Calculated properties

Task: estimate the an optimally tuned hybrid (PBE-based) result for SiPO3N [P1, No. 1].
Answer: calculated excess of the least direct gap over the band gap, by the optimally tuned hybrid 0.00 eV, tuned share of exact exchange at short range 35.3 % and spread of the Wannier function that it's tuned on 2.58 Å²